Relaxed structures from a DFT study of As on Al's site at the Al core of the 30° Shockley partial in AlAs (F-43m)

They can include metastable forms and reference structures, such as a clean host or a free molecule. Learned potentials proposed many of the starting structures, and made any amorphous part.

The defect in the dipole's cell (Al287As289), relaxed in r2SCAN:
576
Lattice="21.4726 -19.6914 0.9582 20.3661 19.6914 -0.876 0 0 16.0645" pbc="T T T"
As 12.515 9.412 -0.382
Al 14.85 10.221 -0.259
Al 28.779 10.276 -0.305
As 17.213 6.136 -0.21
As 24.191 6.143 -0.172
Al 19.534 6.952 -0.174
Al 26.496 6.974 -0.229
As 19.518 9.412 -0.189
As 26.475 9.426 -0.229
Al 21.839 10.234 -0.181
As 14.878 12.692 -0.236
Al 17.215 13.502 -0.155
Al 24.173 13.523 -0.172
Al 24.249 3.688 -0.118
As 21.852 12.693 -0.146
As 17.275 15.966 -0.064
As 24.216 15.979 -0.095
Al 15.083 0.4 0.032
Al 22.078 0.405 0.029
Al 19.615 16.801 -0.039
As 12.782 -0.421 0.097
Al 26.909 -2.869 0.22
Al 12.936 -2.867 0.262
As 31.687 -3.6 0.351
Al 10.694 -6.103 0.47
Al 31.673 -6.106 0.467
As 10.634 -3.647 0.475
As 8.403 -6.975 0.603
Al 6.176 -2.878 0.722
Al 34.037 -2.876 0.782
As 32.145 0.709 0.808
As 6.357 -0.42 0.859
Al 4.064 0.414 0.946
As 41.245 -0.426 1.082
Al 38.964 0.421 1.139
As 34.305 -0.39 1.231
As 4.255 2.875 1.203
Al 6.617 3.672 1.271
Al 34.621 3.76 1.439
As 6.661 6.143 1.367
As 34.588 6.197 1.498
Al 9.008 6.92 1.543
Al 11.348 10.249 1.603
As 11.403 2.789 1.661
As 32.289 3.01 1.658
As 13.698 6.117 1.704
Al 29.953 7.021 1.663
As 29.945 9.46 1.683
Al 13.727 3.643 1.779
Al 27.701 3.709 1.811
As 20.707 6.136 1.84
As 27.663 6.16 1.775
Al 16.025 6.94 1.784
Al 23.019 6.959 1.832
As 16.02 9.408 1.76
As 22.997 9.414 1.824
Al 18.349 10.224 1.816
Al 25.311 10.24 1.787
As 25.312 12.69 1.825
As 18.456 2.86 1.884
As 25.418 2.863 1.897
Al 20.767 3.679 1.9
As 18.371 12.687 1.852
Al 20.699 13.512 1.871
Al 23.084 16.813 1.935
As 16.298 -0.419 2.039
As 23.274 -0.42 2.043
As 30.236 -0.365 1.997
Al 18.593 0.405 2.02
Al 25.571 0.412 2.015
As 20.754 15.972 1.956
Al 11.589 0.346 2.127
As 18.762 -16.811 2.205
Al 21.089 -15.983 2.17
As 21.151 -13.522 2.246
Al 21.144 -6.147 2.245
As 21.088 -3.691 2.173
Al 16.415 -2.872 2.184
Al 23.401 -2.876 2.181
Al 16.543 -12.684 2.298
Al 23.481 -12.703 2.255
As 16.536 -10.234 2.323
As 23.503 -10.238 2.28
Al 18.853 -9.417 2.28
Al 25.834 -9.429 2.324
As 18.829 -6.963 2.259
As 25.832 -6.957 2.294
Al 14.175 -6.146 2.328
As 14.118 -3.699 2.262
As 28.137 -3.653 2.268
Al 30.48 -2.844 2.319
Al 11.89 -9.41 2.438
As 11.866 -6.964 2.447
Al 28.162 -6.138 2.362
As 30.498 -10.283 2.463
As 32.84 -6.951 2.51
Al 7.256 -6.168 2.634
Al 9.561 -2.846 2.594
Al 35.182 -6.167 2.716
As 7.271 -3.73 2.713
As 35.229 -3.684 2.798
Al 37.593 -2.89 2.903
As 2.873 -0.413 2.945
Al 7.488 0.402 2.927
Al 0.579 0.417 3.013
As 37.752 -0.423 3.113
As 9.645 -0.526 3.238
Al 35.497 0.487 3.242
As 7.769 2.854 3.295
As 35.683 2.92 3.453
Al 33.443 7.008 3.526
Al 10.155 3.568 3.599
As 10.174 6.067 3.584
As 31.128 6.203 3.647
As 12.512 9.407 3.635
Al 31.092 3.768 3.7
Al 12.501 6.921 3.687
Al 28.778 10.256 3.705
As 14.951 2.841 3.818
As 28.841 2.9 3.845
As 17.212 6.133 3.806
As 24.187 6.141 3.84
Al 19.533 6.949 3.842
Al 26.49 6.972 3.787
As 19.516 9.408 3.827
As 26.471 9.42 3.785
Al 14.844 10.226 3.755
Al 21.836 10.23 3.836
As 14.868 12.703 3.779
Al 24.166 13.517 3.846
As 21.946 2.858 3.916
Al 17.266 3.673 3.873
Al 24.243 3.688 3.895
As 21.847 12.688 3.872
Al 17.207 13.506 3.858
As 17.261 15.973 3.949
As 24.203 15.973 3.928
As 19.79 -0.419 4.032
As 26.759 -0.417 4.04
Al 22.084 0.403 4.026
Al 29.034 0.471 4.012
Al 19.603 16.803 3.973
As 12.894 -0.445 4.13
Al 15.165 0.387 4.062
As 22.228 -16.812 4.169
Al 17.645 -15.968 4.233
Al 24.569 -15.992 4.177
As 17.604 -3.696 4.189
As 24.595 -3.69 4.209
Al 19.907 -2.873 4.166
Al 26.915 -2.874 4.248
As 17.679 -13.514 4.297
As 24.633 -13.527 4.262
Al 20.002 -12.695 4.26
Al 26.972 -12.722 4.328
As 20.012 -10.237 4.286
As 26.998 -10.249 4.346
Al 15.376 -9.421 4.34
Al 22.335 -9.423 4.284
As 15.352 -6.974 4.32
As 22.32 -6.962 4.261
Al 24.643 -6.154 4.288
Al 17.659 -6.149 4.264
Al 12.978 -2.893 4.293
As 13.064 -10.246 4.417
Al 29.333 -9.443 4.448
As 29.342 -6.956 4.398
As 31.697 -3.615 4.403
Al 10.733 -6.205 4.507
Al 31.672 -6.118 4.493
As 10.709 -3.779 4.54
As 8.41 -6.998 4.619
Al 6.155 -2.876 4.746
Al 34.057 -2.895 4.819
As 6.273 -0.413 4.913
Al 4.002 0.419 4.994
As 41.213 -0.421 5.077
Al 38.922 0.419 5.146
As 34.306 -0.43 5.191
As 4.24 2.879 5.231
Al 6.601 3.676 5.296
As 6.654 6.144 5.392
Al 34.6 3.793 5.493
As 34.593 6.222 5.528
Al 9.004 6.916 5.559
Al 11.346 10.244 5.621
Al 32.253 0.669 5.666
As 11.386 2.755 5.67
As 32.278 3.043 5.7
As 13.69 6.099 5.718
Al 29.951 7.006 5.678
As 29.947 9.442 5.69
Al 13.723 3.62 5.79
As 27.654 6.162 5.79
Al 16.019 6.932 5.798
Al 23.021 6.954 5.85
As 16.015 9.402 5.772
As 22.994 9.407 5.84
Al 18.344 10.219 5.83
Al 25.307 10.227 5.804
As 25.301 12.675 5.84
As 18.467 2.861 5.896
As 25.399 2.861 5.91
Al 20.775 3.68 5.915
Al 27.675 3.718 5.857
As 20.709 6.135 5.855
As 18.363 12.683 5.863
Al 20.69 13.507 5.886
As 23.251 -0.425 6.047
Al 18.648 0.407 6.037
Al 25.54 0.409 6.025
As 20.736 15.967 5.968
Al 23.061 16.808 5.951
As 16.375 -0.43 6.055
As 30.176 -0.419 6.059
Al 11.599 0.309 6.102
As 18.752 -16.814 6.228
Al 21.081 -15.984 6.188
As 21.085 -3.692 6.187
Al 16.452 -2.884 6.2
Al 23.396 -2.879 6.195
As 21.144 -13.524 6.262
Al 16.546 -12.674 6.322
Al 23.474 -12.707 6.272
As 16.537 -10.228 6.342
As 23.495 -10.243 6.297
Al 18.853 -9.415 6.297
Al 25.826 -9.438 6.346
As 18.828 -6.962 6.275
As 25.819 -6.97 6.314
Al 14.2 -6.177 6.344
Al 21.143 -6.148 6.261
As 14.166 -3.73 6.276
As 28.112 -3.683 6.296
Al 28.147 -6.157 6.386
Al 30.446 -2.881 6.363
As 30.495 -10.287 6.48
Al 11.91 -9.478 6.454
As 11.913 -7.055 6.462
As 32.838 -6.959 6.533
Al 7.247 -6.202 6.645
Al 9.564 -3.025 6.603
Al 35.178 -6.167 6.743
As 7.24 -3.764 6.728
As 35.221 -3.692 6.842
Al 37.58 -2.888 6.924
As 2.811 -0.418 6.968
Al 0.534 0.42 7.021
Al 7.347 0.403 6.992
As 37.729 -0.421 7.136
As 9.535 -0.628 7.221
Al 35.45 0.452 7.282
As 7.774 2.835 7.313
As 35.662 2.902 7.48
Al 10.17 3.564 7.617
As 10.173 6.06 7.598
Al 33.436 7.004 7.568
Al 31.075 3.806 7.731
As 31.108 6.233 7.677
Al 12.502 6.917 7.7
As 12.511 9.402 7.651
Al 28.778 10.24 7.717
As 14.965 2.845 7.828
As 17.215 6.135 7.819
Al 26.492 6.966 7.813
As 19.514 9.409 7.842
As 26.47 9.413 7.802
Al 14.844 10.218 7.77
As 14.871 12.689 7.793
As 21.947 2.857 7.936
As 28.83 2.891 7.854
Al 17.278 3.675 7.884
Al 24.245 3.684 7.922
As 24.188 6.137 7.858
Al 19.536 6.95 7.857
Al 21.835 10.228 7.852
As 21.84 12.685 7.886
Al 17.206 13.501 7.872
Al 24.159 13.509 7.861
As 24.183 15.964 7.939
Al 15.214 0.394 8.038
Al 28.942 0.449 8.013
As 17.26 15.965 7.959
Al 19.595 16.801 7.988
As 12.963 -0.467 8.059
As 19.8 -0.419 8.066
As 26.679 -0.425 8.052
Al 22.091 0.403 8.052
As 22.216 -16.811 8.187
Al 24.557 -15.987 8.2
As 17.616 -3.698 8.218
As 24.575 -3.699 8.227
Al 19.915 -2.874 8.188
Al 17.618 -15.975 8.253
As 17.671 -13.518 8.318
As 24.626 -13.525 8.281
Al 19.993 -12.699 8.279
As 20.005 -10.24 8.304
Al 22.327 -9.427 8.302
As 22.309 -6.968 8.279
Al 17.666 -6.151 8.287
Al 24.631 -6.16 8.307
Al 13.014 -2.921 8.286
Al 26.891 -2.878 8.269
Al 26.969 -12.731 8.356
As 26.995 -10.259 8.367
Al 15.378 -9.425 8.366
As 15.36 -6.978 8.35
As 29.339 -6.965 8.418
As 31.693 -3.622 8.427
As 13.069 -10.254 8.458
Al 29.33 -9.449 8.467
Al 10.757 -6.305 8.492
Al 31.668 -6.116 8.512
As 10.781 -3.902 8.497
As 8.411 -7.015 8.628
Al 6.128 -2.885 8.76
Al 34.046 -2.829 8.851
As 6.177 -0.424 8.966
Al 3.929 0.428 9.013
As 41.207 -0.425 9.091
Al 38.928 0.417 9.15
As 34.185 -0.372 9.228
As 4.236 2.879 9.247
Al 6.615 3.643 9.33
As 6.658 6.119 9.414
Al 34.542 3.767 9.521
As 34.588 6.207 9.558
Al 9.005 6.908 9.578
Al 11.345 10.242 9.637
As 11.441 2.797 9.683
As 32.234 3.028 9.685
As 13.706 6.126 9.732
Al 29.944 7.027 9.705
As 29.943 9.46 9.714
As 9.602 -0.635 9.802
Al 13.759 3.658 9.803
As 27.658 6.153 9.813
Al 16.033 6.945 9.814
As 16.021 9.41 9.79
Al 18.349 10.224 9.848
Al 25.312 10.233 9.82
As 18.466 2.862 9.914
As 25.41 2.861 9.936
Al 20.775 3.679 9.934
Al 27.7 3.701 9.888
As 20.711 6.136 9.872
Al 23.023 6.955 9.868
As 22.998 9.41 9.856
As 18.364 12.685 9.88
As 25.31 12.683 9.852
Al 20.689 13.508 9.903
As 30.073 -0.438 9.978
Al 11.804 0.366 10.033
As 20.73 15.967 9.984
Al 23.053 16.805 9.967
As 16.348 -0.421 10.08
As 23.239 -0.426 10.082
Al 18.632 0.408 10.061
Al 25.526 0.406 10.058
As 18.745 -16.816 10.239
Al 21.069 -15.983 10.204
As 21.079 -3.694 10.213
Al 16.451 -2.876 10.22
Al 23.389 -2.88 10.218
As 21.14 -13.524 10.279
Al 16.534 -12.679 10.343
Al 23.468 -12.707 10.291
As 23.49 -10.246 10.314
Al 18.85 -9.417 10.318
As 18.826 -6.963 10.301
As 25.809 -6.978 10.33
Al 21.139 -6.15 10.282
As 14.165 -3.718 10.301
As 28.09 -3.701 10.309
Al 32.197 0.676 10.343
As 16.535 -10.23 10.368
Al 25.82 -9.443 10.362
Al 14.197 -6.168 10.364
Al 28.135 -6.165 10.4
Al 30.405 -2.849 10.351
As 30.496 -10.295 10.495
Al 11.909 -9.466 10.488
As 11.91 -7.042 10.5
As 32.84 -6.962 10.546
Al 9.597 -3.022 10.451
Al 7.257 -6.188 10.655
As 7.266 -3.744 10.725
Al 35.181 -6.171 10.751
As 35.237 -3.702 10.836
Al 37.593 -2.891 10.936
Al 7.551 0.331 10.928
As 2.774 -0.423 10.989
Al 0.508 0.422 11.044
As 37.791 -0.433 11.145
Al 35.5 0.38 11.237
As 7.832 2.785 11.324
As 35.66 2.855 11.475
Al 10.202 3.566 11.64
As 10.184 6.062 11.612
Al 33.431 7.025 11.584
Al 31.132 3.84 11.726
As 31.104 6.267 11.703
Al 12.509 6.925 11.718
As 12.515 9.408 11.667
Al 28.779 10.262 11.738
As 14.961 2.856 11.848
As 17.218 6.138 11.837
Al 26.496 6.971 11.826
As 26.474 9.421 11.819
Al 14.848 10.224 11.787
As 14.872 12.695 11.81
As 28.885 2.863 11.87
Al 17.277 3.677 11.904
Al 24.247 3.684 11.939
As 24.19 6.14 11.877
Al 19.538 6.952 11.874
As 19.518 9.411 11.858
Al 21.838 10.231 11.868
As 21.846 12.689 11.901
Al 17.209 13.503 11.892
Al 24.166 13.517 11.873
As 24.201 15.971 11.944
Al 28.96 0.387 12.004
As 21.946 2.859 11.957
As 17.265 15.966 11.982
Al 19.602 16.802 12.011
As 12.88 -0.436 12.111
As 19.78 -0.416 12.095
As 26.674 -0.427 12.084
Al 15.155 0.401 12.058
Al 22.077 0.404 12.081
As 22.213 -16.81 12.2
Al 24.556 -15.986 12.216
As 17.603 -3.689 12.245
As 24.571 -3.703 12.246
Al 19.906 -2.871 12.211
Al 17.601 -15.988 12.262
As 17.672 -13.528 12.332
As 24.626 -13.524 12.297
Al 19.991 -12.704 12.296
As 20.005 -10.245 12.322
Al 22.326 -9.43 12.32
As 22.309 -6.971 12.298
Al 24.63 -6.162 12.323
Al 17.659 -6.142 12.309
Al 12.981 -2.891 12.291
Al 26.884 -2.877 12.28
Al 26.971 -12.733 12.369
As 26.998 -10.259 12.38
Al 15.376 -9.41 12.386
As 15.351 -6.962 12.377
As 29.344 -6.962 12.428
As 31.703 -3.603 12.412
As 13.066 -10.23 12.494
Al 29.333 -9.446 12.48
Al 10.735 -6.201 12.495
Al 31.67 -6.101 12.516
As 10.717 -3.773 12.481
As 8.412 -6.992 12.644
Al 6.151 -2.869 12.767
Al 34.078 -2.864 12.844
As 6.234 -0.41 12.894
Al 32.253 0.667 12.94
Al 3.97 0.421 12.982
As 41.219 -0.425 13.135
Al 38.935 0.412 13.181
As 34.393 -0.448 13.278
As 4.25 2.875 13.25
Al 6.634 3.629 13.326
As 6.666 6.112 13.416
Al 34.566 3.768 13.497
As 34.6 6.207 13.56
Al 9.008 6.911 13.59
As 11.436 2.805 13.711
As 32.28 3.001 13.7
As 13.707 6.129 13.75
Al 29.945 7.043 13.722
As 29.94 9.479 13.739
Al 11.346 10.248 13.651
As 9.457 -0.554 13.77
Al 13.748 3.66 13.825
As 27.663 6.155 13.827
Al 16.033 6.947 13.831
As 16.024 9.413 13.806
Al 25.312 10.238 13.836
As 18.458 2.862 13.935
Al 27.717 3.698 13.863
As 20.709 6.136 13.89
Al 23.022 6.957 13.883
As 22.998 9.412 13.873
Al 18.352 10.226 13.864
As 18.372 12.689 13.898
As 25.31 12.688 13.867
Al 20.699 13.513 13.919
As 30.243 -0.378 13.989
As 25.421 2.865 13.951
Al 20.769 3.678 13.952
As 20.753 15.972 14.001
Al 23.083 16.811 13.98
As 16.292 -0.411 14.108
As 23.247 -0.423 14.105
Al 11.637 0.353 14.084
Al 18.593 0.407 14.084
Al 25.536 0.41 14.078
As 18.748 -16.818 14.248
Al 21.073 -15.985 14.219
As 21.081 -3.692 14.231
Al 16.42 -2.866 14.24
Al 23.392 -2.877 14.235
As 21.144 -13.525 14.295
Al 23.473 -12.706 14.307
As 23.496 -10.243 14.33
Al 18.853 -9.414 14.333
As 18.828 -6.961 14.316
As 25.821 -6.969 14.343
Al 21.141 -6.148 14.299
As 14.122 -3.688 14.323
As 28.114 -3.681 14.313
Al 30.429 -2.808 14.329
Al 16.542 -12.675 14.352
As 16.539 -10.227 14.381
Al 25.826 -9.435 14.374
Al 14.175 -6.138 14.383
Al 28.148 -6.15 14.409
As 30.498 -10.291 14.51
Al 11.891 -9.403 14.506
As 11.869 -6.958 14.523
Al 9.545 -2.854 14.469
As 32.839 -6.954 14.557
Al 7.254 -6.174 14.67
As 7.265 -3.738 14.737
Al 35.183 -6.177 14.774
As 35.238 -3.706 14.863
Al 7.546 0.37 14.903
Al 37.597 -2.897 14.96
As 2.854 -0.417 15.005
Al 0.567 0.417 15.067
As 37.801 -0.438 15.196
Al 35.531 0.419 15.269
As 7.81 2.818 15.35
As 35.685 2.878 15.473
Al 10.183 3.58 15.65
As 10.181 6.074 15.631
Al 33.437 7.027 15.575
Al 31.128 3.808 15.699
As 31.12 6.239 15.708
Al 12.508 6.927 15.735
As 14.947 2.855 15.869
As 28.879 2.884 15.882
Al 17.265 3.674 15.923
Al 29.03 0.43 15.972
As 21.948 2.86 15.971
As 19.779 -0.416 16.1
As 26.743 -0.417 16.088
As 22.227 -16.811 16.212
Al 24.57 -15.992 16.223
Al 19.9 -2.871 16.223
Al 17.631 -15.979 16.275
As 17.679 -13.522 16.344
As 24.634 -13.527 16.31
Al 20 -12.699 16.311
As 20.012 -10.241 16.336
Al 22.334 -9.424 16.335
As 22.319 -6.964 16.311
Al 24.642 -6.154 16.336
Al 17.655 -6.142 16.319
As 17.595 -3.688 16.251
As 24.592 -3.693 16.259
Al 26.977 -12.729 16.371
As 27.001 -10.253 16.39
Al 15.374 -9.408 16.393
As 15.345 -6.96 16.381
As 29.346 -6.955 16.442
As 13.061 -10.223 16.488
Al 29.335 -9.442 16.495
